First-principles data

* tetragonal TmTe₂ (P4/nmm): r2SCAN+rVV10 Tm-5d N(EF) per eV per Tm atom 0.078, Te-5s N(EF) per eV per Te atom 0.011, Te-5p N(EF) per eV per Te atom 0.17
* cubic Co₂PdSe₄ (Fd3̄m): DFT-r2SCAN Co-3d N(EF) per eV per Co atom 0.50, Pd-4d N(EF) per eV per Pd atom 0.53, Se-4p N(EF) per eV per Se atom 0.36
* orthorhombic La₄P₃F (Cmmm): r2SCAN+rVV10 La-5d N(EF) per eV per La atom 0.61, La-4f N(EF) per eV per La atom 0.079, P-3p N(EF) per eV per P atom 0.071, F-2p N(EF) per eV per F atom 0.033
* tetragonal NbVSi₂As₂ (P4mm): DFT-r2SCAN Nb-4d N(EF) per eV per Nb atom 0.30, V-3d N(EF) per eV per V atom 0.48, Si-3p N(EF) per eV per Si atom 0.033, As-4s N(EF) per eV per As atom 0.019, As-4p N(EF) per eV per As atom 0.096
* orthorhombic MgRu₅Ga₆ (Immm): DFT-r2SCAN Ru-4d N(EF) per eV per Ru atom 0.34, Ga-4s N(EF) per eV per Ga atom 0.013, Ga-4p N(EF) per eV per Ga atom 0.089
* monoclinic Y₂Zn₂Ga (C2/m): DFT-r2SCAN Y-4d N(EF) per eV per Y atom 1.19, Zn-3d N(EF) per eV per Zn atom 0.016, Ga-4s N(EF) per eV per Ga atom 0.017, Ga-4p N(EF) per eV per Ga atom 0.33
* MoGe (P213): DFT-r2SCAN Mo-4d N(EF) per eV per Mo atom 1.18, Ge-4s N(EF) per eV per Ge atom 0.025, Ge-4p N(EF) per eV per Ge atom 0.10
* tetragonal Sr₂Ag₄SbAs₃ (P4̄m2): DFT-r2SCAN Sr-4d N(EF) per eV per Sr atom 0.12, Ag-4d N(EF) per eV per Ag atom 0.077, Sb-5s N(EF) per eV per Sb atom 0.047, Sb-5p N(EF) per eV per Sb atom 0.42, As-4s N(EF) per eV per As atom 0.023, As-4p N(EF) per eV per As atom 0.42
* tetragonal CrIr₅P (P4/mmm): DFT-r2SCAN Cr-3d N(EF) per eV per Cr atom 0.70, Ir-5d N(EF) per eV per Ir atom 0.51, P-3p N(EF) per eV per P atom 0.089
* tetragonal ZrPd₉Bi₂ (P4/mmm): DFT-r2SCAN Zr-4d N(EF) per eV per Zr atom 0.55, Pd-4d N(EF) per eV per Pd atom 0.42, Bi-6s N(EF) per eV per Bi atom 0.051, Bi-6p N(EF) per eV per Bi atom 1.14
* monoclinic Y₃Pt₄Ge₂ (C2/m): DFT-r2SCAN Y-4d N(EF) per eV per Y atom 0.49, Pt-5d N(EF) per eV per Pt atom 0.22, Ge-4s N(EF) per eV per Ge atom 0.037, Ge-4p N(EF) per eV per Ge atom 0.43
* tetragonal CrRh₄ZnGa₂ (P4/mmm): DFT-r2SCAN Cr-3d N(EF) per eV per Cr atom 1.46, Rh-4d N(EF) per eV per Rh atom 0.78, Zn-3d N(EF) per eV per Zn atom 0.009, Ga-4s N(EF) per eV per Ga atom 0.020, Ga-4p N(EF) per eV per Ga atom 0.11
* orthorhombic Zr₃GaN (Cmcm): DFT-r2SCAN Zr-4d N(EF) per eV per Zr atom 0.74, Ga-4s N(EF) per eV per Ga atom 0.018, Ga-4p N(EF) per eV per Ga atom 0.19, N-2p N(EF) per eV per N atom 0.043
* Hf2CrPd (P4/mmm): DFT-r2SCAN Hf-5d N(EF) per eV per Hf atom 0.55, Cr-3d N(EF) per eV per Cr atom 0.89, Pd-4d N(EF) per eV per Pd atom 0.20
* rhombohedral LaNiGa₂ (R3̄m): DFT-r2SCAN La-5d N(EF) per eV per La atom 0.80, La-4f N(EF) per eV per La atom 0.084, Ni-3d N(EF) per eV per Ni atom 0.53, Ga-4s N(EF) per eV per Ga atom 0.028, Ga-4p N(EF) per eV per Ga atom 0.40
* monoclinic Mn₂Pd₂Au (C2/m): DFT-r2SCAN Mn-3d N(EF) per eV per Mn atom 0.23, Pd-4d N(EF) per eV per Pd atom 0.14, Au-5d N(EF) per eV per Au atom 0.056